According to DLPNO-CCSD(T)/CBS//B3LYP-D4 plus ωB97M-V/SMD solvation, Si–C bond cleavage in Si(OH)3-CH2SiH3 (SiC or SiCO cluster model) via acid hydrolysis with H3O⁺ in water (dissociative reaction path, 1 M etchant, 2 added explicit waters) (remark: this method missed its lab check; no saddle was found, so a constrained structure stands in for it; probably too high, as the hydronium must stay beside the bond) has a Gibbs energy of the second transition state relative to the separated reactants (Si-C breaks, 25 °C) of 139.1 kJ/mol.
According to LDA, Pca2₁ Hf0.5Zr0.5O2 with 9.38% Ge on the cation sites (unstressed, disorder represented by a single Zr15Hf14Ge3O64 quasirandom cell) (remark: not checked against measurements) has a cell length a of 5.221 Å, a b-axis lattice parameter of 4.961 Å and a unit-cell dimension along the c axis of 5.003 Å.
According to HSE06 on r2SCAN geometries, an O atom (bonded to 2 In and 2 Ga; 3.39 Å from the defect) at interstitial H (charge +1; as a hydroxyl; nearest metals Ga at 2.4 Å, In at 2.5 Å, Ga at 2.5 Å, In at 2.5 Å and In at 2.6 Å) in amorphous indium-gallium oxide (3:1 In:Ga) (remark: such values missed their lab check; a learned potential made the glass; the structure isn't a minimum in HSE06) has a ¹⁷O quadrupolar coupling constant C_Q of 3.09 MHz.
According to r2SCAN on r2SCAN+rVV10 geometries, a surface O atom (bonded to Si, and to Mo of the adsorbate; 0.1 Å above the adsorbate-free surface's top heavy atom) beside reacted MoOCl4 (split into Cl3MoO (on O) and Cl (on Si)) on amorphous SiO2 with 4.1 F per nm² (coverage 0.69 per nm²) (remark: one small patch, and a learned potential made the glass; the surface is metastable, as it has a lower form; other products may be lower) has a net Bader charge of the oxygen atom in the ground state of -1.31 e and a q_Bader(O) with the core hole (hole charge included) of -0.81 e.